fcc Ir Σ7 (321)[-111] symmetrical tilt boundary containing Mn, solute concentration at the boundary of 1 atom/0.83 nm²; DFT-r2SCAN (remark: not checked against measurements); surface binding energy of the solute relative to a substitutional site in bulk Ir, negative for binding, at the most stable site on either fracture surface: -0.93 eV
P at the Ir(111)/TiN(111) coincidence interface with N-terminated TiN, one impurity atom per 1.02 nm², near-coincidence match of 16:13 surface cells, in-plane rotation 13.9°, misfit accommodated by straining TiN 0.8% and 0.8%; DFT-r2SCAN (remark: not checked against measurements; an idealized interface, with no sites tried inside the TiN); surface segregation energy E_seg^surf relative to substitution in bulk Ir, solute on the Ir fracture surface (negative if bound): -2.97 eV
S at the coincidence interface of Ir(111) with two sheets of graphene, one solute atom per 0.83 nm², matched at 13:16 surface cells, rotated by 13.9°, graphene strained by -0.5% and -0.5%; r2SCAN+rVV10 (remark: not checked against measurements; an idealized interface, with no sites tried inside the graphene); surface segregation energy E_seg^surf relative to substitution in bulk Ir, solute on the Ir fracture surface (negative if bound): -5.12 eV